Formula	Functional	Remark	Result
Ta-terminated TaN(10−11) (tungsten carbide type)–Mo(110) interface	r2SCAN+rVV10	-	work of separation 4.51 J m⁻²; min(W$_{sep}$, 2γ_metal) 4.51 J m⁻²; Young–Dupré contact angle 70.2 degrees; equilibrium interface separation d$_{eq}$ 2.36 angstrom
YOF(0001) on hexagonal MoS$_{2}$(0001)	r2SCAN+rVV10	-	work of separation 0.274 J m⁻²; shortest interatomic distance across the interface 3.00 angstrom; interface dipole potential step ΔV -0.0207 eV
HoHg(111) on hexagonal BN(0001)	r2SCAN+rVV10	this method failed a lab check: work of separation	work of separation 0.438 J m⁻²
NaCl(100) on TmOI(001), coincidence cell 2	r2SCAN+rVV10	-	work of separation 0.175 J m⁻²; shortest interatomic distance across the interface 3.69 angstrom; interface dipole potential step ΔV 0.0677 eV